DFT-r2SCAN gives As impurity at the bcc-Mo Σ19(116)[1-10] STGB (substituting for Mo 0.9 Å from the boundary plane, one solute atom per 0.61 nm²) (remark: this method missed its lab check) a segregation energy from a substitutional site in bulk Mo (negative if bound) of -1.70 eV.

DFT-PBEsol gives Ag segregated to the coincidence interface between Mo(110) and TiN(001) (one solute atom per 0.84 nm², matched at 12:10 surface cells, rotated by 26.2°, TiN strained by -1.9% and -4.1%) (remark: not checked against measurements; an idealized interface, with no sites tried inside the TiN) a segregation energy from a substitutional site in bulk Mo (negative if bound) (most stable site) of -1.08 eV.

DFT-r2SCAN gives S at the coincidence interface of Mo(110) with Ta-terminated WC-type TaN(0001) (most stable interstitial site, one solute atom per 1.05 nm², matched at 15:14 surface cells, rotated by 0.4°, TaN strained by 1.4% and -0.7%) (remark: not checked against measurements; an idealized interface, with no sites tried inside the TaN) a segregation energy from a substitutional site in bulk Mo (negative if bound) of -0.52 eV.